First-principles data

At the HSE06@PBE level, GaBNP [P-6m2] shows a calculated bandgap energy of 1.34 eV.

At the DFT (r2SCAN) level, C2Si [P3m1] (biaxially strained by -3.6% in the (0001) plane) shows a calculated bandgap energy of 1.12 eV.